First-principles data

Formula  Functional  Remark  Standard half-cell reduction potential versus SHE [V]
the aqueous half-reaction [CeF3(H2O)5]⁺ + e⁻ ⇌ [CeF3(H2O)3] + 2 H2O  ωB97M-V/SMD//B3LYP-D4 with no outer waters and a literature proton hydration energy  this method missed its lab check; the method's mean absolute error on like measurements is 0.49 V  1.13